DFT results

Ga on the Cd site (GaCd) (site 2 of 2) in ordered Cd0.75Zn0.25S in No. 115 (1 of 12 replaced) was studied in HSE06, where its calculated largest gap near EF equals 2.079 eV and its calculated energy gap between occupied and unoccupied states equals 0.000 eV.
A (001) slab of Al2MnGe in No. 63 (7.9 Å thick layer) was studied in HSE12 (remark: doubtful), where its WF equals 4.24 eV.